Simulation summary

- monoclinic Bi$_{4}$SnTe$_{4}$ (C2/m): DFT-PBEsol ΔH$_{f}$ -0.1 eV per atom
- WNi2Si2 (I4/mmm): SevenNet-l3i5 (machine-learned potential) ΔH$_{f}$ -0.2 eV per atom
- monoclinic YIrIn (C2/m): vdW-DF-cx (remark: doubtful: it includes the strain energy of another functional's geometry) ΔH$_{f}$ -0.6 eV per atom
- monoclinic Fe$_{3}$Ge$_{5}$Se$_{2}$Te$_{6}$ (Cm): DFT-PBEsol ΔH$_{f}$ 0.0 eV per atom